Computed values

Calculations on WSe2 (2H polytype, P63/mmc) containing 6.7×10²⁰ Cl atoms per cm³ on 2.08% of its Se lattice sites (bulk layered host, neutral dopants in periodic supercell geometry, lattice parameters held at undoped r2SCAN+rVV10 values, site sym. 3m) with r²SCAN+rVV10 (remark: not checked against measurements) yield an avg. NN bond length at the Cl atom of 2.501 Å, a displacement Δr of Cl relative to the host lattice site of 0.09 Å and a mean NN distance dNN of the replaced atom (undoped host) of 2.533 Å.